transition-state theory on RPBE with r2SCAN+rVV10's prefactor run on a single Co adatom on Cu(100) with In in a quarter of its top layer (remark: not checked against measurements; the adatom is metastable, as it's lower once it enters or rearranges the surface; the added element's arrangement is assumed; the prefactor is assumed, and may be tenfold off) finished: rate constant k_ex(25 °C) per path for exchange with a surface atom = 1.3e+09 s⁻¹, rate constant k_ex(100 °C) per path for exchange with a surface atom = 6.7e+09 s⁻¹, rate constant k_ex(250 °C) per path for exchange with a surface atom = 4.4e+10 s⁻¹, rate constant k_ex(400 °C) per path for exchange with a surface atom = 1.3e+11 s⁻¹